Simulation summary

According to PET-MAD-S 1.6 (machine-learned potential), KCaScF6 (P-6) (remark: without LO-TO splitting) has an ω_max(Γ) of 444 cm⁻¹.
According to PET-OMat-S (machine-learned potential), TaMoRu4Rh2 (P4/mmm) has a Voigt–Reuss–Hill shear modulus of 130.8 GPa, a Hill-averaged Young's modulus of 338.0 GPa, an elastic stiffness constant C11 of 469.4 GPa, an elastic stiffness constant C12 of 124.2 GPa, an elastic stiffness constant C13 of 220.9 GPa and an elastic stiffness constant C33 of 366.0 GPa.
According to PET-OMat-S (machine-learned potential), BePb2Sn3Te6 (C2/m) (remark: without LO-TO splitting) has an ω_max(Γ) of 551 cm⁻¹.
At the DFT-LDA level, Zr3ScV4Ge4 (I4mm) (remark: doubtful: it includes the strain energy of another functional's geometry) shows an enthalpy of formation of -0.71 eV atom⁻¹.
At the r2SCAN meta-GGA level, CaMgInZn2 (F222) shows a computed E_gap of 0.00 eV.
At the rVV10 level, Sb2S3 (P21/c) (+1.6% biaxial strain in the (010) plane, other dimensions held) shows an elastic strain energy of 2.972 meV atom⁻¹ and a mean in-plane stress σ_∥ (positive = tensile) of 1.083 GPa.
According to r2SCAN meta-GGA, YGaAl2N4 (Pmm2) has a lowest q = 0 optical phonon frequency ν_opt (minus sign if imaginary) of 131.2 cm⁻¹, an average ε_∞ of 5.401 and a direction-averaged n(0) of 2.324.
According to HSE06 hybrid DFT, In3Al2P3As2 (Imm2) has a computed lowest direct bandgap of 1.575 eV.
According to BEEF-vdW, Hf2Se4IBr3 (P1) has an enthalpy of formation of -1.11 eV atom⁻¹.
According to BEEF-vdW, Fe2CoGe (P4/mmm) (+0.5% biaxial strain in the (100) plane) has a DOS within ~0.2 eV of E_F of 0.871 states/eV per atom, an average electron speed at the Fermi level of 2.075 10⁵ m/s, a spin polarization ratio near the Fermi energy of -64.86 %, a maximum local spin moment of 2.389 μB, an elastic strain energy of 0.155 meV atom⁻¹ and a mean in-plane stress σ_∥ (positive = tensile) of 0.433 GPa.
At the optB88-vdW level, PbO (P63/mmc) (on the lattice of BaO) (remark: doubtful: the result may have an error that comes from the set-up or the analysis; without LO-TO splitting) shows an ω_max(Γ) of 327 cm⁻¹.
At the PET-OMat-S (machine-learned potential) level, HfZr3Ni2 (P4mm) shows an enthalpy of formation of -0.28 eV atom⁻¹.